zero-bias junction of FE Hf0.5Zr0.5O2(001) (Pca2_1) with N-terminated TiN(111) on both sides, 8 cation planes thick, ordered alloy, rock-salt TiN strained to fit the film, abrupt single-domain model, polarization counted from cubic fluorite; PBEsol on r2SCAN+rVV10 geometries (remark: the same calculation in HSE06 missed its lab check; an electrode reconstructed); n-type SBH (polarization away from the interface) 2.41 eV; n-type SBH (polarization into the interface) 3.85 eV; EF − EV at the interface that the polarisation points away from 1.67 eV; Φp (P pointing toward the interface) 0.23 eV
wurtzite Al0.67Sc0.33N(0001) capacitor with short-circuited Pt(111) electrodes, 8 cation planes thick, ordered alloy with zigzag chains of the rarer cation, fcc Pt strained to fit the film, abrupt single-domain model, with Sc in place of all the outermost cations at its top interface, polarized toward the top interface; RPBE on r2SCAN+rVV10 geometries (remark: the same calculation in HSE06 missed its lab check); n-type SBH (polarization away from the interface) 1.74 eV; n-type SBH (polarization into the interface) 2.76 eV; EF − EV at the interface that the polarisation points away from 1.32 eV; Φp (P pointing toward the interface) 0.30 eV
short-circuited TiN(111)/Al0.67Sc0.33N(0001)/TiN(111) capacitor with a wurtzite film and Ti-terminated electrodes, 8 cation planes thick, ordered alloy with zigzag chains of the rarer cation, rock-salt TiN strained to fit the film, single domain, with In in place of all the outermost cations at its top interface, polarized toward the top interface; PBEsol with a finer k-mesh on r2SCAN+rVV10 geometries (remark: the same calculation in HSE06 missed its lab check; the electrode is strained by up to 5.6%; an interface reacted); n-type SBH (polarization away from the interface) 0.32 eV; n-type SBH (polarization into the interface) 0.82 eV; EF − EV at the interface that the polarisation points away from 2.42 eV; Φp (P pointing toward the interface) 1.91 eV
shorted capacitor of polar (Pca21) Hf0.5Zr0.5O2 (001) on Ti-ended TiN(111) and under Pd(111), 8 cation planes thick, ordered alloy, rock-salt TiN and fcc Pd strained to fit the film, abrupt single-domain model, polarization counted from cubic fluorite, polarized toward the top interface; TASK on r2SCAN+rVV10 geometries (remark: the same calculation in HSE06 missed its lab check; the top electrode is strained by up to 5.4%); n-type SBH (polarization away from the interface) 1.52 eV; n-type SBH (polarization into the interface) 3.89 eV; EF − EV at the interface that the polarisation points away from 3.90 eV; Φp (P pointing toward the interface) 1.53 eV